## amorphous Ta2O5 with 4.7 OH per nm², reaction O-H* + MoF6 → O-MoF5* + HF, 1.27 nm² cell
ωB97M-V//r2SCAN+rVV10 results
remark: r2SCAN+rVV10 missed its lab check on barriers; a lower path may exist; a proton moves first, over the path's highest saddle; one patch of a glass that a learned potential made; other bonds change too; the slab has a lower form
transition-state energy (relative to the separated reactants, after a proton's move): -1.46 eV

## bare Cu(111), reaction HfCp(NMe2)3 → Hf(C5H5)(NMe2)2* + NMe2* (HfCp(NMe2)3 = (cyclopentadienyl)tris(dimethylamido)hafnium) at a full inhibitor layer of 2,2,6,6-tetramethyl-3,5-heptanedione (enol) (bound by Hthd → C11H19O2* + ½ H2; 1.3 per nm²), 1.48 nm² cell
r2SCAN+rVV10 results
remark: not checked against measurements; an unconfirmed saddle; the inhibitors move aside, over an unknown barrier
transition-state energy (relative to the separated reactants): 0.90 eV
activation barrier (from the adsorbed state): 1.87 eV
shift of the transition-state energy by the inhibitor (inhibited less uninhibited surface, each at its best site): 1.68 eV

## amorphous Si3N4 with 4.3 NH2 and 4.3 NH per 100 Å² of surface, reaction N-[C4H8O]* + HfCp2Me2 → N-Hf(C5H5)2Me* + [C4H8O]Me* (HfCp2Me2 = bis(cyclopentadienyl)dimethylhafnium) at a full inhibitor layer of butanal (bound by butanal → C4H8O*; 0.9 per nm²), supercell area of 1.16 nm²
HSE06-D3(BJ)//r2SCAN+rVV10 results
remark: not checked against measurements; a structure isn't fully relaxed; from a constrained structure, not a true saddle; its edge-sharing tetrahedra may be unusually reactive; one patch of a glass that a learned potential made; the slab has a lower form
transition-state energy (relative to the separated reactants): 3.73 eV
activation barrier (from the adsorbed state): 4.72 eV

## amorphous HfO2 surface with an OH density of 6.7 nm⁻², reaction HfCl4 → HfCl3* + Cl* at a full inhibitor layer of ethanol (bound by EtOH + OH* → C2H5O* + H2O; 5.9 per nm²), less one molecule per cell,, supercell area of 1.19 nm²
HSE06-D3(BJ)//r2SCAN+rVV10 results
remark: not checked against measurements; one patch of a glass that a learned potential made; the top may be a constrained point on the way into the layer
transition-state energy (relative to the separated reactants): -1.21 eV
shift of the transition-state energy by the inhibitor (inhibited less uninhibited surface, each at its best site): 1.16 eV

## clean Mo(110), reaction Mo(cht)(CO)3 → Mo(cht)(CO)2* + CO* (Mo(cht)(CO)3 = tricarbonyl(cycloheptatriene)molybdenum) at a full inhibitor layer of acetylacetone (enol) (bound by Hacac → C5H7O2* + ½ H2; 3.3 per nm²), supercell area of 1.54 nm²
rev-vdW-DF2//r2SCAN+rVV10 results
remark: not checked against measurements; from a constrained structure, not a true saddle
transition-state energy (relative to the separated reactants): 3.32 eV
activation barrier (from the adsorbed state): 3.90 eV
shift of the transition-state energy by the inhibitor (inhibited less uninhibited surface, each at its best site): 8.26 eV

## amorphous SiO2 with 4.1 OH per nm², reaction O-[C5H13O2Si]* + MoO2Cl2 → O-MoOCl2(O[C5H13O2Si])* at a full inhibitor layer of trimethoxy(propyl)silane (bound by Si(nPr)(OMe)3 + H* → SiC5H13O2* + CH4O; 2.8 per nm²), less one molecule per cell,, 1.45 nm² cell
optB88-vdW//r2SCAN+rVV10 results
remark: not checked against measurements; from a constrained structure, not a true saddle; one patch of a glass that a learned potential made; the slab has a lower form; the true top may be higher
transition-state energy (relative to the separated reactants): 0.48 eV
activation barrier (from the adsorbed state): 1.41 eV

## TiN(100) (clean surface), reaction Ru(tmm)(CO)3 → Ru(tmm)(CO)2* + CO* (Ru(tmm)(CO)3 = tricarbonyl(trimethylenemethane)ruthenium) at a full inhibitor layer of trichloro(propyl)silane (bound by Si(nPr)Cl3 → SiC3H7Cl2* + Cl*; 1.7 per nm²), supercell area of 1.78 nm²
r2SCAN+rVV10 results
remark: not checked against measurements; from a constrained structure, not a true saddle
transition-state energy (relative to the separated reactants): 0.43 eV
activation barrier (from the adsorbed state): 1.57 eV
shift of the transition-state energy by the inhibitor (inhibited less uninhibited surface, each at its best site): 1.20 eV

## clean Ru(0001), reaction [C6H17N2Si]* + Ru(PhEt)(Et-chd) → [C6H17N2Si]Ru(PhEt)* + Et-chd (Ru(PhEt)(Et-chd) = (1-ethyl-1,4-cyclohexadiene)(ethylbenzene)ruthenium) at a full inhibitor layer of bis(dimethylamino)dimethylsilane (bound by SiMe2(NMe2)2 → SiC6H17N2* + ½ H2; 1.9 per nm²), supercell area of 1.57 nm²
optB88-vdW//r2SCAN+rVV10 results
remark: not checked against measurements; from a constrained structure, not a true saddle
transition-state energy (relative to the separated reactants): 1.93 eV
activation barrier (from the adsorbed state): 2.91 eV

## borophosphosilicate glass (Si28B6P4O75, B:P:Si = 3:2:14), reaction B-O + H2 → B-H + H-O of one molecule with one B-O bond, on average for 3 bonds taken as representative
r2SCAN+rVV10 results
remark: barely checked against measurements; the glass is a bond-switching model; probably about 0.2 eV too low, to judge by coupled cluster on molecules; at some sites the attacked bond doesn't fully break
transition-state energy (relative to the free gas and the empty glass): 2.12 eV
activation barrier (from the molecule's lowest state beside the bond): 2.22 eV

## clean W(110), reaction HfI4 → HfI3* + I* at a full inhibitor layer of aniline (bound by aniline → C6H6N* + ½ H2; 2.0 per nm²), less one molecule per cell,, supercell area of 1.48 nm²
optB88-vdW//r2SCAN+rVV10 results
remark: not checked against measurements; from a constrained structure, not a true saddle
transition-state energy (relative to the separated reactants): -4.15 eV
shift of the transition-state energy by the inhibitor (inhibited less uninhibited surface, each at its best site): 0.32 eV

## hydroxylated ZrO2(-111) in the monoclinic phase, with 4.5 bridging OH/nm², reaction [C4H10O3P]H* + MoO2Cl2 → [C4H10O3P]MoO2Cl* + HCl at a full inhibitor layer of butylphosphonic acid (bound by BuPO3H2 + OH* → PC4H10O3* + H2O; 4.5 per nm²), supercell area of 1.33 nm²
ωB97M-V//r2SCAN+rVV10 results
remark: not checked against measurements; an unconfirmed saddle; the reference layer relaxed to a lower form
transition-state energy (relative to the separated reactants): 0.22 eV
activation barrier (from the adsorbed state): 0.78 eV

## porous organosilicate glass (SiCOH) with a CH3:Si ratio of 2:3 (Si27C18O45H54 model), reaction Si-CH3 + NH3 → Si-NH2 + CH4 of one molecule with one Si-CH3 bond, lowest among the bonds of this kind examined
r2SCAN+rVV10 results
remark: barely checked against measurements; the glass is a bond-switching model; probably about 0.2 eV too low, to judge by coupled cluster on molecules
transition-state energy (relative to the free gas and the empty glass): 1.93 eV

## Hf2Si2O5N2 in the amorphous state, reaction Si-O + H2O → Si-OH + H-O of one molecule with one Si-O bond, lowest among the bonds of this kind examined
r2SCAN+rVV10 results
remark: barely checked against measurements; a learned potential made the glass; probably about 0.2 eV too low, to judge by coupled cluster on molecules; the search is unsure in glasses with a metal; the attacked bond doesn't fully break
transition-state energy (relative to the free gas and the empty glass): -0.21 eV

## wurtzite CoO(0001) with 5.7 bridging OH per nm² (a model of native cobalt oxide), reaction MoCl5 → MoCl4* + Cl* at a full inhibitor layer of acetylacetone (enol) (bound by Hacac + OH* → C5H7O2* + H2O; 2.8 per nm²), less one molecule per cell,, supercell area of 1.40 nm²
optB88-vdW//r2SCAN+rVV10 results
remark: not checked against measurements; this method nearly closes the oxide's gap
transition-state energy (relative to the separated reactants): -3.39 eV
shift of the transition-state energy by the inhibitor (inhibited less uninhibited surface, each at its best site): 0.57 eV

## amorphous Al2O3 surface with an OH density of 7.2 nm⁻², reaction PhPO3H2 → C6H6O3P* + H* (by O-H scission; PhPO3H2 = phenylphosphonic acid), supercell area of 1.11 nm²
HSE06-D3(BJ)//r2SCAN+rVV10 results
remark: r2SCAN+rVV10 missed its lab check on barriers; a lower path may exist; one patch of a glass that a learned potential made; other bonds change too; the slab has a lower form
transition-state energy (relative to the separated reactants): -1.68 eV

## amorphous SiBCN (hydrogen content 8 at.%, cell composition Si28B24N54C8H10), reaction B-C + H2 → B-H + H-C of one molecule with one B-C bond, one reaction site chosen for its low-lying saddle point, scissile bond 1.64 Å, target B with a first shell of 1 N and 2 C, leaving C with 2 B and 2 Si at 91°, 117° and 121° to the scissile bond
r2SCAN+rVV10 results
remark: barely checked against measurements; the glass is a bond-switching model; other bonds change too; this glass's gap and easiest reactions may be those of defects; probably about 0.2 eV too low, to judge by coupled cluster on molecules
transition-state energy (relative to the free gas and the empty glass): 0.60 eV
activation barrier (from the molecule's lowest state beside the bond): 0.76 eV

## a-MoO3 surface (4.1 OH nm⁻²) representing the native oxide of molybdenum, reaction O-H* + MoO2Cl2 → O-MoO2Cl* + HCl at a full inhibitor layer of 3-hexyne (bound by hexyne + H* → C6H11*; 2.7 per nm²), less one molecule per cell,, supercell area of 1.46 nm²
optB88-vdW//r2SCAN+rVV10 results
remark: not checked against measurements; from a constrained structure, not a true saddle; one patch of a glass that a learned potential made; the products lie above the transition state
transition-state energy (relative to the separated reactants): -0.05 eV
shift of the transition-state energy by the inhibitor (inhibited less uninhibited surface, each at its best site): -0.05 eV

## hydrogenated amorphous silicon carbonitride (SiCN:H) with 39% H (modelled as Si36N22C28H54), reaction Si-CH3 + NH3 → Si-NH2 + CH4 of one molecule with one Si-CH3 bond, mean over 3 typical bonds
rev-vdW-DF2 on r2SCAN+rVV10 geometries results
remark: barely checked against measurements; the glass is a bond-switching model; probably about 0.2 eV too low, to judge by coupled cluster on molecules
transition-state energy (relative to the free gas and the empty glass): 2.15 eV

## amorphous organosilicate dielectric (SiCOH) containing one -CH3 group per silicon atom (simulated as Si22C22O33H66), reaction Si-O + H2O → Si-OH + H-O of one molecule with one Si-O bond, representative scissile bond of 1.63 Å, attacked Si center bearing 3 O and 1 C, departing O 2-fold coordinated by Si with a bond angle of 148°
r2SCAN on r2SCAN+rVV10 geometries results
remark: barely checked against measurements; the glass is a bond-switching model; probably about 0.2 eV too low, to judge by coupled cluster on molecules
transition-state energy (relative to the free gas and the empty glass): 1.58 eV
activation barrier (from the molecule's lowest state beside the bond): 1.71 eV

## amorphous Si2N2O surface terminated with 1.7 NH2, 3.4 OH and 3.4 NH groups per nm², reaction O-[C3H9Si]* + HfCl4 → O-HfCl3* + [C3H9Si]Cl at a full inhibitor layer of (dimethylamino)trimethylsilane (bound by SiMe3(NMe2) + H* → SiC3H9* + C2H7N; 2.5 per nm²), supercell area of 1.18 nm²
rev-vdW-DF2//r2SCAN+rVV10 results
remark: not checked against measurements; its edge-sharing tetrahedra may be unusually reactive; one patch of a glass that a learned potential made; the slab has a lower form
transition-state energy (relative to the separated reactants): 1.57 eV
activation barrier (from the adsorbed state): 1.84 eV
reaction energy (from the separated reactants to the adsorbed products): 0.39 eV
reaction energy (from the separated reactants to the separated products): 0.90 eV

## Si4O5N2 in the amorphous state, reaction Si-N + H2O → Si-OH + H-N of one molecule with one Si-N bond, single representative site, d(Si–N) = 1.76 Å, attacked Si coordination: 3 O + 1 N, leaving N coordination: 3 Si, ∠Si–N–Si = 111° and 119° to the breaking bond
r2SCAN on r2SCAN+rVV10 geometries results
remark: barely checked against measurements; a learned potential made the glass; probably about 0.2 eV too low, to judge by coupled cluster on molecules; the highest of 2 saddles
transition-state energy (relative to the free gas and the empty glass): 1.68 eV
activation barrier (from the molecule's lowest state beside the bond): 1.83 eV

## stepped H-covered Si(001)-(2×1) with SB steps of the nonrebonded type, reaction Cl(g) + H* → HCl(g) (abstraction by a radical) at a surface Si atom at a step's edge, surface supercell of 4.73 nm²
RPBE//r2SCAN+rVV10 results
remark: r2SCAN+rVV10 missed its lab check on barriers; a barrierless path may exist; other bonds change too
transition-state energy (relative to the separated reactants): -0.56 eV
reverse barrier (from the adsorbed products): 0.58 eV

## amorphous TiO2 surface with an OH density of 4.1 nm⁻², reaction [C4H9S]* + MoCl5 → Cl* + [C4H9S]MoCl4 at a full inhibitor layer of butanethiol (bound by BuSH + OH* → C4H9S* + H2O; 2.7 per nm²), less one molecule per cell,, supercell area of 1.46 nm²
r2SCAN+rVV10 results
remark: not checked against measurements; from a constrained structure, not a true saddle; one patch of a glass that a learned potential made; the products lie above the transition state
transition-state energy (relative to the separated reactants): -1.46 eV

## pristine C54-TiSi2(001), reaction [C2H3O2]* + Hf(NMe2)4 → NMe2* + [C2H3O2]Hf(NMe2)3* (Hf(NMe2)4 = tetrakis(dimethylamido)hafnium) at a full inhibitor layer of acetic acid (bound by AcOH → C2H3O2* + H*; 3.2 per nm²), less one molecule per cell,, supercell area of 1.57 nm²
optB88-vdW//r2SCAN+rVV10 results
remark: not checked against measurements; an unconfirmed saddle; the slab has a lower form
transition-state energy (relative to the separated reactants): -0.40 eV
activation barrier (from the adsorbed state): 1.40 eV